DFT results

When ordered MoS0.25Se0.25Te1.5 (No. 156) is calculated with rev-vdW-DF2 (remark: doubtful: the gap is so narrow that the bands may be crossed or inverted), the computed electronic band gap is 0.04 eV. When ordered Hf0.5Ti0.5B2 (No. 191) is calculated with MACE-MPA-0 (machine-learned potential), the frequency of the lowest Γ-point optical mode (negative values denote imaginary frequencies) is 201.9 cm⁻¹. When a sheet of SnS2 is calculated with PBE, the computed minimum vertical band gap is 1.764 eV. When HfGeSi4N8 (F-43m) is calculated with PET-MAD-S 1.6+D3(BJ) (machine-learned potential) (remark: without LO-TO splitting), the highest-frequency Γ mode without LO–TO splitting is 1059 cm⁻¹.